We ran r2SCAN+rVV10 on the band of the C-C stretch of CH bonded to two C and Hf (mixed with the bend of CH bonded to two C and Hf; C-C stretch of CH3 bonded to C; the 3rd highest in wavenumber of 3 such; 2 modes per cell) at the reacting site after the step O-H* + Hf(MeCp)2Me(OMe) → O-Hf(MeCp)2Me* + MeOH on (101) surface of α-cristobalite SiO2 with 4.9 Q³ silanols/nm² (1.6 nm² cell) (remark: such values missed their lab check in r2SCAN+rVV10; the product may have lower forms) and found that its lowest harmonic frequency in the band is 1261 cm⁻¹ and its highest harmonic frequency in the band is 1276 cm⁻¹.